Relaxed structures from a DFT study of a Ge dangling bond (backed by two Si and one Ge) near the interface of SiO2 on relaxed Si0.5Ge0.5(001)

They can include metastable forms and reference structures, such as a clean host or a free molecule. Learned potentials proposed many of the starting structures, and made any amorphous part.

A reaction's end (Ge47H6NO72Si89, net moment 1 μB), relaxed in r2SCAN:
215
Lattice="11.1006 0 0 0 11.1006 0 0.0499 0.6202 30.3851" pbc="T T T"
O 10.443 5.526 0.122
O 10.955 0.364 0.325
O 5.369 9.183 0.416
Ge 6.642 1.16 0.539
Ge 1.685 7.322 0.499
O 3.529 10.961 0.451
Si 4.697 4.781 0.714
Si 6.617 6.299 0.748
Si 0.962 1.473 0.813
Si 9.928 10.278 0.812
Si 9.524 4.443 0.914
Si 5.852 8.3 1.72
Si 2.71 0.322 1.833
Ge 5.626 2.93 1.93
Si 2.853 5.736 1.891
Ge 0.103 8.568 1.935
Si 8.234 0.159 2.058
Ge 10.975 3.034 2.121
Si 8.197 5.647 2.329
Ge 4.238 7.178 3.241
Ge 4.126 1.585 3.302
Si 1.459 4.378 3.319
Si 6.982 9.736 3.31
Si 1.535 9.893 3.309
Ge 9.733 7.172 3.361
Ge 9.6 1.565 3.473
Si 6.94 4.164 3.558
Ge 0.043 0.118 4.708
Si 2.788 2.988 4.718
Ge 0.037 5.713 4.73
Ge 5.514 5.671 4.748
Si 2.861 8.528 4.706
Ge 5.534 11.174 4.652
Si 8.372 8.519 4.776
Si 8.326 2.914 4.935
Ge 1.437 1.559 6.107
Ge 1.468 7.123 6.104
Ge 6.997 7.072 6.118
Si 4.163 9.874 6.126
Si 9.731 9.878 6.142
Ge 6.934 1.451 6.164
Si 4.114 4.328 6.151
Si 9.735 4.342 6.165
Ge 5.55 2.946 7.513
Ge 0.041 2.967 7.523
Si 2.77 5.687 7.517
Si 8.349 5.679 7.526
Ge 0.044 8.518 7.521
Ge 5.586 8.519 7.498
Si 2.795 11.233 7.498
Si 8.351 11.201 7.529
Ge 4.138 1.539 8.914
Ge 9.71 1.537 8.896
Si 1.438 4.325 8.914
Si 6.995 4.301 8.899
Ge 4.154 7.097 8.882
Ge 9.704 7.095 8.91
Si 1.456 9.877 8.914
Si 6.993 9.862 8.91
Si 2.796 2.975 10.281
Si 8.364 2.951 10.273
Ge 5.564 5.668 10.264
Ge 11.109 5.657 10.291
Si 2.812 8.503 10.284
Si 8.332 8.508 10.28
Ge 0.039 11.233 10.298
Ge 5.594 11.236 10.289
Si 9.692 9.863 11.644
Ge 1.464 1.572 11.691
Ge 7.02 1.566 11.691
Si 4.146 4.325 11.664
Si 9.698 4.294 11.682
Ge 1.447 7.059 11.667
Ge 6.975 7.086 11.666
Si 4.18 9.865 11.655
Ge 5.61 3.047 13.043
Si 8.325 5.653 13.019
Ge 11.08 8.47 12.987
Si 2.857 11.246 13.013
Si 8.374 11.222 13.049
Ge 0.046 2.993 13.101
Si 2.78 5.625 13.076
Ge 5.553 8.498 13.071
Si 1.414 9.864 14.257
Ge 4.274 1.569 14.412
Ge 9.711 6.987 14.415
Si 7.041 9.828 14.409
Ge 9.724 1.558 14.465
Si 6.935 4.455 14.499
Ge 4.083 7.075 14.454
Si 1.479 4.283 14.563
Si 2.638 8.505 15.717
Si 8.278 3.001 15.764
Si 8.395 8.454 15.772
Ge 0.113 11.187 15.767
Ge 5.734 11.226 15.801
Si 2.861 2.86 15.899
Ge 0.103 5.741 15.953
Ge 5.529 5.841 15.955
Ge 3.79 10.216 16.864
Si 2.076 0.809 16.954
Si 10.199 9.391 16.957
Si 0.855 7.757 17.095
Si 7.13 1.538 17.155
Si 4.253 4.264 17.238
Ge 9.667 4.289 17.26
Si 6.929 7.354 17.266
H 10.883 2.056 17.489
O 8.389 0.943 18.097
N 10.685 2.802 18.16
O 7.587 6.285 18.307
O 6.342 8.508 18.302
H 3.942 9.858 18.336
Si 5.521 2.647 18.408
O 3.324 5.082 18.385
O 9.783 9.822 18.51
O 1.852 0.744 18.63
H 0.467 3.076 18.591
O 1.084 7.654 18.75
O 4.35 1.58 18.863
H 10.119 2.378 18.894
Si 8.758 5.537 19.106
Si 8.89 10.972 19.204
O 0.891 5.182 19.51
Si 2.901 1.557 19.562
O 2.197 3.013 19.589
Si 2.395 4.601 19.615
O 9.851 6.625 19.619
O 6.223 3.131 19.794
Si 0.354 6.688 19.82
Si 6.514 9.103 19.797
O 7.562 10.333 19.865
O 9.839 0.677 20.284
O 8.118 4.808 20.411
O 5.075 9.629 20.35
Si 6.673 4.222 20.879
O 5.542 5.376 20.928
O 7.032 7.975 20.861
O 3.129 1.059 21.066
O 2.971 4.984 21.06
O 3.864 7.416 21.107
O 0.707 7.108 21.331
Si 4.175 5.904 21.593
Si 4.285 8.906 21.577
Si 10.388 11.397 21.782
O 2.988 9.74 22.029
O 9.9 9.875 21.973
O 0.886 11.425 22.046
Si 2.487 11.271 22.245
O 6.818 3.467 22.286
Si 6.811 7.963 22.473
O 5.388 8.71 22.772
O 9.694 1.267 22.855
Si 0.529 6.878 22.919
O 6.831 6.454 23.031
O 4.175 5.796 23.203
O 11.009 5.432 23.277
O 7.977 8.714 23.254
Si 9.522 9.099 23.333
O 10.571 7.916 23.522
O 3.033 0.65 23.686
O 1.94 7.069 23.667
Si 6.488 3.055 23.812
O 5.082 2.284 23.925
Si 9.2 1.963 24.228
O 9.705 3.469 24.178
O 7.59 1.981 24.298
Si 3.187 6.333 24.377
Si 10.073 4.978 24.52
Si 7.136 5.926 24.54
O 9.617 10.024 24.613
Si 3.987 1.426 24.75
O 6.526 4.427 24.689
O 8.739 5.874 24.685
O 2.722 5.069 25.248
O 3.936 7.407 25.311
O 3.062 2.487 25.53
O 9.763 1.261 25.571
O 6.513 6.987 25.598
O 4.674 11.539 25.846
O 10.875 5.068 25.908
Si 10.146 10.822 25.875
O 0.651 10.665 26.016
Si 3.137 3.906 26.281
Si 5.18 7.582 26.335
O 5.251 9.142 26.766
O 4.588 4.182 26.93
Si 4.49 10.536 27.126
O 9.461 10.217 27.211
O 2.899 10.291 27.307
Si 1.43 10.915 27.421
O 2.135 3.875 27.519
Si 10.604 5.032 27.496
O 1.367 1.391 27.709
O 4.959 6.689 27.664
O 9.098 5.543 27.819
O 10.796 3.515 28.075
Si 5.149 5.136 28.108
O 0.567 6.052 28.18
Si 1.171 2.866 28.308
O 6.698 4.698 28.251
O 5.008 11.148 28.548
Si 10.143 9.687 28.584
O 0.606 10.156 28.587
O 10.193 8.093 28.757
Si 7.968 5.385 28.966
Si 0.165 7.041 29.407
O 4.402 4.963 29.531
O 7.437 6.783 29.637
H 7.408 2.288 29.681
O 9.317 10.329 29.807
O 1.58 2.845 29.86
O 8.578 4.428 30.141
Si 5.049 11.262 30.194
H 2.764 8.939 30.354

A reaction's end (Ge47H6NO72Si89, net moment 1 μB), relaxed in r2SCAN:
215
Lattice="11.1006 0 0 0 11.1006 0 0.0499 0.6202 30.3851" pbc="T T T"
O 10.43 5.544 0.12
O 10.946 0.368 0.324
O 5.366 9.188 0.409
Ge 6.633 1.165 0.529
Ge 1.675 7.327 0.481
O 3.525 10.961 0.452
Si 4.689 4.787 0.705
Si 6.612 6.302 0.737
Si 0.957 1.474 0.802
Si 9.92 10.28 0.806
Si 9.52 4.452 0.907
Si 5.847 8.305 1.709
Si 2.702 0.325 1.828
Ge 5.618 2.936 1.921
Si 2.844 5.746 1.878
Ge 0.097 8.572 1.925
Si 8.226 0.167 2.047
Ge 10.972 3.041 2.107
Si 8.19 5.652 2.323
Ge 4.226 7.189 3.228
Ge 4.116 1.594 3.293
Si 1.45 4.388 3.306
Ge 9.723 7.182 3.35
Si 6.971 9.746 3.299
Si 1.523 9.9 3.302
Ge 9.59 1.577 3.457
Si 6.927 4.173 3.55
Ge 5.524 11.184 4.643
Ge 0.028 0.13 4.696
Si 2.777 2.999 4.709
Ge 0.026 5.723 4.716
Ge 5.502 5.684 4.737
Si 2.85 8.537 4.697
Si 8.362 8.53 4.765
Si 8.317 2.924 4.924
Ge 1.421 1.572 6.093
Si 4.105 4.341 6.141
Ge 1.453 7.131 6.092
Ge 6.983 7.085 6.105
Si 4.152 9.886 6.115
Si 9.718 9.891 6.132
Ge 6.922 1.462 6.153
Si 9.726 4.354 6.153
Ge 0.025 2.975 7.517
Ge 5.537 2.956 7.503
Si 2.755 5.699 7.513
Si 8.338 5.694 7.515
Ge 0.031 8.528 7.51
Ge 5.573 8.528 7.491
Si 2.782 11.249 7.487
Si 8.336 11.213 7.527
Ge 9.694 1.549 8.894
Ge 4.126 1.552 8.904
Si 1.416 4.337 8.908
Si 6.978 4.317 8.885
Ge 4.142 7.111 8.874
Ge 9.691 7.111 8.899
Si 1.436 9.896 8.898
Si 6.973 9.873 8.907
Si 2.78 2.98 10.28
Si 8.34 2.964 10.277
Ge 5.553 5.688 10.257
Ge 11.088 5.673 10.287
Si 2.794 8.522 10.274
Si 8.314 8.519 10.281
Ge 0.019 11.247 10.296
Ge 5.57 11.253 10.295
Ge 1.422 7.089 11.648
Si 9.673 9.878 11.644
Ge 1.437 1.588 11.692
Ge 6.987 1.583 11.704
Si 4.138 4.342 11.65
Si 9.683 4.306 11.682
Ge 6.952 7.102 11.669
Si 4.162 9.878 11.662
Si 2.77 5.665 13.046
Si 8.3 5.666 13.032
Ge 11.052 8.475 12.992
Si 2.821 11.254 13.033
Ge 0.025 3.003 13.105
Ge 5.558 3.052 13.075
Ge 5.531 8.506 13.081
Si 8.368 11.255 13.066
Si 1.373 9.869 14.273
Ge 4.228 1.559 14.44
Ge 9.692 6.995 14.418
Si 7.019 9.85 14.405
Ge 9.716 1.578 14.49
Si 1.451 4.348 14.514
Si 6.917 4.447 14.51
Ge 4.07 7.082 14.463
Si 2.617 8.509 15.718
Si 8.291 3.025 15.793
Si 8.383 8.478 15.764
Ge 0.091 11.211 15.789
Ge 5.692 11.223 15.821
Ge 0.049 5.724 15.957
Ge 5.53 5.864 15.97
Si 2.679 3.004 16.096
Ge 3.737 10.227 16.878
Si 2.015 0.823 17.007
Si 10.191 9.397 16.959
Si 7.127 1.533 17.148
H 1.7 3.59 17.115
Si 0.833 7.742 17.084
Ge 9.757 4.168 17.333
Si 4.288 4.3 17.3
Si 6.948 7.359 17.271
N 10.762 2.719 17.931
O 8.346 0.861 18.069
H 10.105 2.025 18.265
O 7.621 6.274 18.271
O 6.351 8.504 18.304
H 3.941 9.822 18.33
Si 5.538 2.634 18.424
O 3.421 5.093 18.503
O 9.769 9.788 18.515
O 1.868 0.732 18.676
H 0.243 2.967 18.723
O 1.075 7.645 18.732
O 4.365 1.562 18.848
Si 8.781 5.501 19.081
Si 8.885 10.946 19.212
O 0.922 5.178 19.513
Si 2.934 1.54 19.592
O 9.861 6.604 19.608
O 2.274 2.999 19.691
Si 2.414 4.585 19.668
O 6.241 3.098 19.813
Si 0.361 6.673 19.813
Si 6.514 9.085 19.808
O 7.566 10.308 19.896
O 9.835 0.644 20.28
O 8.103 4.825 20.402
O 5.074 9.61 20.359
Si 6.683 4.21 20.883
O 5.523 5.333 20.941
O 7.026 7.941 20.856
O 3.203 0.998 21.076
O 2.932 5.003 21.134
O 3.886 7.401 21.136
O 0.696 7.122 21.324
Si 4.176 5.887 21.623
Si 4.3 8.891 21.599
Si 10.411 11.391 21.766
O 9.935 9.869 21.989
O 0.913 11.425 22.019
O 3 9.711 22.071
Si 2.507 11.25 22.249
O 6.843 3.461 22.294
Si 6.828 7.94 22.469
O 9.729 1.265 22.849
O 5.418 8.705 22.785
Si 0.542 6.883 22.911
O 6.837 6.431 23.031
O 4.209 5.791 23.238
O 8.011 8.674 23.237
O 11.01 5.442 23.275
Si 9.545 9.092 23.339
O 1.961 7.058 23.648
O 10.614 7.931 23.555
O 3.033 0.645 23.696
Si 6.507 3.041 23.813
O 5.095 2.278 23.93
Si 9.216 1.961 24.21
O 9.69 3.478 24.162
O 7.605 1.957 24.291
Si 3.193 6.33 24.383
Si 10.072 4.982 24.51
Si 7.141 5.913 24.541
O 9.588 10.022 24.623
Si 3.993 1.424 24.746
O 6.551 4.408 24.702
O 8.745 5.884 24.696
O 2.712 5.07 25.254
O 3.923 7.408 25.332
O 3.069 2.484 25.53
O 9.791 1.272 25.558
O 6.505 6.973 25.598
O 4.677 11.538 25.848
O 10.874 5.052 25.903
Si 10.144 10.828 25.866
O 0.648 10.646 26.013
Si 3.135 3.904 26.276
Si 5.18 7.579 26.336
O 5.256 9.14 26.771
O 4.585 4.187 26.928
Si 4.49 10.533 27.119
O 9.457 10.244 27.213
O 2.899 10.286 27.309
Si 1.428 10.907 27.414
O 2.134 3.869 27.517
Si 10.6 5.022 27.487
O 1.362 1.384 27.7
O 4.966 6.694 27.675
O 9.095 5.536 27.816
O 10.793 3.51 28.078
Si 5.145 5.138 28.105
O 0.557 6.046 28.178
Si 1.169 2.859 28.298
O 6.69 4.692 28.261
O 5.003 11.151 28.544
Si 10.139 9.695 28.575
O 0.604 10.157 28.589
O 10.184 8.098 28.739
Si 7.964 5.383 28.96
Si 0.151 7.045 29.391
O 4.391 4.963 29.528
O 7.437 6.784 29.633
H 7.401 2.298 29.674
O 9.311 10.324 29.807
O 1.581 2.837 29.852
O 8.574 4.43 30.141
Si 5.041 11.266 30.185
H 2.756 8.948 30.349

A reaction's end (Ge47H6NO72Si89, net moment 1 μB), relaxed in r2SCAN:
215
Lattice="11.1006 0 0 0 11.1006 0 0.0499 0.6202 30.3851" pbc="T T T"
O 10.438 5.532 0.121
O 10.956 0.364 0.326
O 5.37 9.184 0.416
Ge 6.643 1.16 0.54
Ge 1.684 7.322 0.497
O 3.529 10.961 0.453
Si 4.697 4.783 0.715
Si 6.618 6.299 0.748
Si 0.963 1.472 0.813
Si 9.929 10.278 0.814
Si 9.524 4.445 0.914
Si 5.852 8.301 1.72
Si 2.71 0.322 1.835
Ge 5.625 2.931 1.93
Si 2.852 5.738 1.891
Ge 0.103 8.568 1.936
Si 8.235 0.159 2.059
Ge 10.976 3.035 2.12
Si 8.197 5.647 2.33
Ge 4.237 7.179 3.241
Ge 4.126 1.586 3.303
Si 1.459 4.379 3.32
Si 6.981 9.736 3.311
Si 1.535 9.894 3.31
Ge 9.733 7.172 3.362
Ge 9.6 1.566 3.472
Si 6.94 4.164 3.559
Ge 0.043 0.119 4.709
Si 2.788 2.989 4.719
Ge 0.037 5.713 4.731
Ge 5.514 5.672 4.748
Si 2.86 8.529 4.707
Ge 5.534 11.174 4.653
Si 8.372 8.519 4.777
Si 8.326 2.914 4.935
Ge 1.436 1.56 6.108
Ge 1.468 7.123 6.105
Ge 6.996 7.072 6.119
Si 4.162 9.875 6.127
Si 9.731 9.878 6.143
Ge 6.934 1.451 6.164
Si 4.114 4.328 6.152
Si 9.735 4.343 6.166
Ge 5.55 2.946 7.514
Ge 0.041 2.967 7.524
Si 2.77 5.688 7.518
Si 8.349 5.679 7.527
Ge 0.043 8.518 7.521
Ge 5.586 8.519 7.499
Si 2.794 11.233 7.498
Si 8.351 11.202 7.53
Ge 4.137 1.539 8.915
Ge 9.709 1.537 8.897
Si 1.438 4.325 8.915
Si 6.995 4.301 8.9
Ge 4.154 7.098 8.883
Ge 9.703 7.095 8.91
Si 1.455 9.877 8.915
Si 6.993 9.862 8.911
Si 2.795 2.976 10.283
Si 8.364 2.952 10.274
Ge 5.564 5.669 10.264
Ge 11.109 5.658 10.292
Si 2.812 8.504 10.285
Si 8.331 8.509 10.281
Ge 0.039 11.233 10.3
Ge 5.593 11.236 10.29
Si 9.692 9.864 11.645
Ge 1.463 1.573 11.692
Ge 7.019 1.566 11.692
Si 4.146 4.326 11.665
Si 9.698 4.294 11.684
Ge 1.447 7.06 11.668
Ge 6.974 7.087 11.667
Si 4.18 9.866 11.656
Ge 5.611 3.048 13.045
Si 8.324 5.653 13.02
Ge 11.08 8.47 12.989
Si 2.857 11.247 13.014
Ge 0.046 2.993 13.103
Si 2.78 5.626 13.077
Ge 5.553 8.498 13.073
Si 8.374 11.222 13.05
Si 1.415 9.865 14.258
Ge 4.274 1.57 14.413
Ge 9.71 6.987 14.417
Si 7.041 9.829 14.411
Ge 9.724 1.558 14.466
Si 6.935 4.456 14.501
Ge 4.083 7.076 14.456
Si 1.479 4.283 14.564
Si 2.639 8.506 15.719
Si 8.278 3.001 15.765
Si 8.395 8.455 15.773
Ge 0.113 11.186 15.768
Ge 5.734 11.226 15.803
Si 2.862 2.861 15.901
Ge 0.103 5.741 15.954
Ge 5.529 5.842 15.957
Ge 3.79 10.217 16.866
Si 2.076 0.81 16.955
Si 10.199 9.39 16.958
Si 0.855 7.758 17.097
Si 7.13 1.538 17.157
Si 4.254 4.265 17.241
Ge 9.668 4.289 17.261
Si 6.929 7.355 17.268
H 10.881 2.056 17.485
O 8.388 0.942 18.098
N 10.688 2.802 18.157
O 7.587 6.287 18.31
O 6.343 8.509 18.304
H 3.942 9.859 18.338
Si 5.522 2.648 18.411
O 3.324 5.083 18.39
O 9.783 9.82 18.511
O 1.851 0.747 18.631
H 0.473 3.075 18.584
O 1.083 7.655 18.752
O 4.349 1.581 18.862
H 10.126 2.378 18.895
Si 8.758 5.537 19.107
Si 8.892 10.971 19.205
O 0.894 5.185 19.52
Si 2.901 1.558 19.563
O 2.197 3.015 19.592
Si 2.397 4.603 19.62
O 9.852 6.625 19.621
O 6.221 3.128 19.8
Si 0.354 6.692 19.824
Si 6.517 9.103 19.799
O 7.565 10.333 19.869
O 9.843 0.676 20.284
O 8.119 4.805 20.41
O 5.077 9.628 20.354
Si 6.675 4.22 20.882
O 5.545 5.375 20.932
O 7.035 7.973 20.863
O 3.131 1.059 21.066
O 2.975 4.983 21.066
O 3.867 7.415 21.114
O 0.704 7.119 21.334
Si 4.179 5.903 21.598
Si 4.289 8.906 21.581
Si 10.391 11.398 21.783
O 2.993 9.741 22.034
O 9.9 9.877 21.976
O 0.888 11.424 22.049
Si 2.49 11.273 22.247
O 6.825 3.468 22.29
Si 6.815 7.961 22.475
O 5.394 8.71 22.775
O 9.697 1.272 22.853
Si 0.534 6.887 22.923
O 6.832 6.452 23.033
O 4.179 5.794 23.208
O 11.012 5.442 23.28
O 7.984 8.707 23.256
Si 9.525 9.104 23.338
O 10.584 7.93 23.534
O 3.036 0.654 23.687
O 1.949 7.073 23.664
Si 6.494 3.056 23.815
O 5.086 2.285 23.927
Si 9.204 1.968 24.226
O 9.702 3.477 24.167
O 7.595 1.98 24.301
Si 3.189 6.335 24.38
Si 10.074 4.982 24.52
Si 7.139 5.927 24.543
O 9.608 10.036 24.615
O 6.534 4.427 24.693
O 8.743 5.881 24.688
Si 3.989 1.429 24.751
O 2.717 5.073 25.251
O 3.938 7.408 25.315
O 3.065 2.492 25.528
O 9.776 1.272 25.568
O 6.515 6.988 25.6
O 4.676 11.543 25.848
O 10.875 5.062 25.909
Si 10.148 10.83 25.875
O 0.652 10.664 26.014
Si 3.136 3.91 26.282
Si 5.183 7.584 26.338
O 5.255 9.145 26.766
O 4.587 4.189 26.929
Si 4.492 10.538 27.126
O 9.463 10.229 27.212
O 2.9 10.29 27.305
Si 1.431 10.915 27.419
O 2.135 3.875 27.52
Si 10.603 5.029 27.497
O 1.37 1.391 27.705
O 4.963 6.694 27.669
O 9.097 5.54 27.818
O 10.796 3.512 28.077
Si 5.149 5.14 28.11
O 0.565 6.05 28.181
Si 1.172 2.865 28.308
O 6.696 4.698 28.254
O 5.007 11.149 28.549
Si 10.144 9.691 28.583
O 0.608 10.158 28.587
O 10.194 8.095 28.749
Si 7.968 5.384 28.967
Si 0.163 7.043 29.404
O 4.4 4.965 29.532
O 7.439 6.783 29.638
H 7.411 2.289 29.683
O 9.318 10.327 29.809
O 1.583 2.842 29.86
O 8.578 4.428 30.142
Si 5.049 11.264 30.195
H 2.762 8.94 30.352

A reaction's end (Ge47H6NO72Si89, net moment 1 μB), relaxed in r2SCAN:
215
Lattice="11.1006 0 0 0 11.1006 0 0.0499 0.6202 30.3851" pbc="T T T"
O 10.453 5.529 0.121
O 10.957 0.369 0.324
O 5.372 9.187 0.412
O 3.533 10.964 0.447
Ge 6.644 1.162 0.528
Ge 1.688 7.324 0.485
Si 4.699 4.785 0.705
Si 6.62 6.302 0.738
Si 0.965 1.478 0.805
Si 9.931 10.281 0.807
Si 9.528 4.447 0.906
Si 5.855 8.304 1.712
Si 2.712 0.327 1.825
Ge 5.63 2.934 1.92
Si 2.855 5.742 1.881
Ge 0.108 8.571 1.925
Si 8.236 0.165 2.05
Ge 10.977 3.038 2.114
Si 8.2 5.651 2.321
Ge 4.237 7.185 3.231
Ge 4.129 1.592 3.293
Si 1.459 4.385 3.31
Ge 9.735 7.179 3.35
Si 6.982 9.743 3.302
Si 1.535 9.899 3.3
Ge 9.599 1.572 3.463
Si 6.939 4.17 3.549
Ge 5.535 11.182 4.645
Ge 0.041 0.126 4.698
Si 2.79 2.995 4.71
Ge 0.037 5.721 4.719
Ge 5.514 5.68 4.737
Si 2.861 8.535 4.698
Si 8.374 8.526 4.766
Si 8.327 2.922 4.926
Ge 1.435 1.565 6.095
Si 4.117 4.337 6.143
Ge 1.465 7.129 6.094
Ge 6.996 7.08 6.106
Si 4.163 9.882 6.117
Si 9.731 9.886 6.133
Ge 6.934 1.46 6.156
Si 9.737 4.351 6.156
Ge 0.042 2.971 7.515
Ge 5.549 2.952 7.508
Si 2.769 5.697 7.514
Si 8.348 5.689 7.52
Ge 0.043 8.524 7.514
Ge 5.586 8.523 7.491
Si 2.793 11.242 7.493
Si 8.351 11.209 7.527
Ge 4.137 1.548 8.908
Ge 9.714 1.546 8.89
Si 1.43 4.332 8.909
Si 6.988 4.311 8.893
Ge 4.156 7.107 8.876
Ge 9.703 7.105 8.901
Si 1.448 9.888 8.908
Si 6.987 9.868 8.904
Si 2.793 2.978 10.285
Si 8.363 2.956 10.273
Ge 5.56 5.683 10.266
Ge 11.102 5.667 10.289
Si 2.807 8.51 10.284
Si 8.326 8.514 10.279
Ge 0.034 11.246 10.302
Ge 5.584 11.245 10.29
Si 9.685 9.873 11.643
Ge 1.452 1.588 11.701
Ge 7.01 1.576 11.689
Si 4.146 4.336 11.666
Si 9.7 4.3 11.686
Ge 1.438 7.068 11.662
Ge 6.964 7.1 11.67
Si 4.175 9.874 11.662
Si 8.317 5.665 13.029
Ge 11.072 8.475 12.986
Si 2.85 11.259 13.034
Ge 0.034 2.998 13.119
Ge 5.597 3.04 13.051
Si 2.77 5.64 13.086
Ge 5.542 8.5 13.083
Si 8.37 11.238 13.061
Si 1.397 9.868 14.263
Ge 4.263 1.58 14.429
Ge 9.708 7 14.41
Si 7.024 9.842 14.417
Ge 9.713 1.566 14.479
Si 6.931 4.443 14.499
Ge 4.075 7.085 14.47
Si 1.452 4.313 14.576
Si 2.63 8.52 15.729
Si 8.303 3.024 15.787
Si 8.384 8.46 15.769
Ge 0.093 11.198 15.763
Ge 5.7 11.225 15.818
Si 2.828 2.862 15.898
Ge 0.049 5.741 15.968
Ge 5.519 5.834 15.96
Ge 3.715 10.275 16.873
Si 1.977 0.886 16.992
Si 10.193 9.396 16.953
Si 7.132 1.543 17.145
Si 0.841 7.752 17.087
Si 4.236 4.251 17.246
Ge 9.776 4.172 17.321
Si 6.942 7.329 17.269
N 10.921 2.795 17.849
H 10.352 1.966 17.98
O 8.372 0.899 18.061
O 7.622 6.234 18.256
O 6.35 8.474 18.305
H 3.925 9.865 18.324
Si 5.515 2.628 18.411
O 3.315 5.068 18.387
O 9.784 9.815 18.505
O 1.841 0.752 18.661
O 1.07 7.648 18.739
O 4.354 1.547 18.843
H 0.233 2.99 18.753
Si 8.786 5.482 19.082
Si 8.892 10.97 19.199
O 0.889 5.174 19.496
Si 2.917 1.54 19.58
Si 2.385 4.588 19.625
O 9.844 6.608 19.606
O 2.269 3.005 19.673
O 6.205 3.12 19.796
Si 0.345 6.675 19.809
Si 6.518 9.092 19.794
O 7.564 10.321 19.855
O 9.833 0.652 20.286
O 5.08 9.626 20.348
O 8.101 4.811 20.401
Si 6.668 4.217 20.871
O 5.528 5.363 20.92
O 7.035 7.964 20.857
O 3.177 1.007 21.068
H 10.6 3.355 21.098
O 2.941 5.029 21.065
O 3.883 7.422 21.11
O 0.694 7.105 21.321
Si 4.172 5.907 21.589
Si 4.298 8.909 21.582
Si 10.398 11.389 21.771
O 9.934 9.86 21.982
O 0.899 11.431 22.034
O 2.993 9.72 22.055
Si 2.495 11.256 22.247
O 6.814 3.466 22.282
Si 6.821 7.958 22.468
O 5.407 8.717 22.774
O 9.698 1.242 22.861
Si 0.532 6.867 22.907
O 6.831 6.448 23.027
O 4.186 5.793 23.202
O 7.995 8.7 23.246
O 11.011 5.421 23.269
Si 9.538 9.087 23.333
O 10.582 7.901 23.536
O 3.028 0.644 23.692
O 1.944 7.055 23.655
Si 6.487 3.051 23.804
O 5.08 2.281 23.925
Si 9.199 1.952 24.219
O 9.707 3.458 24.173
O 7.589 1.976 24.291
Si 3.19 6.327 24.367
Si 10.073 4.968 24.508
Si 7.136 5.918 24.533
O 9.617 10.004 24.623
Si 3.986 1.421 24.745
O 6.526 4.42 24.688
O 8.739 5.863 24.682
O 2.728 5.064 25.245
O 3.933 7.403 25.309
O 3.063 2.477 25.535
O 9.756 1.256 25.57
O 6.514 6.978 25.596
O 4.676 11.535 25.844
O 10.875 5.06 25.899
Si 10.143 10.818 25.872
O 0.649 10.665 26.02
Si 3.139 3.901 26.275
Si 5.18 7.576 26.326
O 5.25 9.136 26.766
O 4.589 4.173 26.931
Si 4.491 10.531 27.118
O 9.46 10.22 27.213
O 2.899 10.291 27.312
Si 1.429 10.914 27.422
O 2.135 3.876 27.514
Si 10.604 5.03 27.484
O 1.367 1.389 27.717
O 4.96 6.686 27.66
O 9.1 5.544 27.814
O 10.796 3.517 28.076
Si 5.149 5.134 28.101
O 0.565 6.053 28.171
Si 1.172 2.868 28.303
O 6.697 4.696 28.255
O 5.011 11.146 28.542
Si 10.143 9.689 28.581
O 0.606 10.154 28.59
O 10.189 8.094 28.759
Si 7.97 5.386 28.958
Si 0.164 7.041 29.395
O 4.4 4.964 29.527
O 7.441 6.786 29.632
H 7.414 2.294 29.674
O 9.317 10.329 29.808
O 1.582 2.854 29.857
O 8.58 4.433 30.137
Si 5.05 11.264 30.183
H 2.769 8.945 30.354
